## Ti(CH3CH(CH2)CH3)(CH3)Cl2 adsorbed on Al-terminated γ-TiAl(110)
rev-vdW-DF2 results
closest Ti(ads)–Al(surf) contact: 2.72 Å
shortest Ti(adsorbate)–Ti(surface) bond length: 2.72 Å
closest C(ads)–Al(surf) contact: 2.16 Å
closest Cl(ads)–Al(surf) contact: 2.34 Å
longest Ti–C bond in the adsorbed species: 2.40 Å
max. C-C bond length (adsorbate): 1.55 Å

## TiF* on Al-terminated Al3Ti(110)
rev-vdW-DF2 results
closest Ti(ads)–Al(surf) contact: 2.67 Å
titanium–fluorine bond length in the adsorbate: 1.79 Å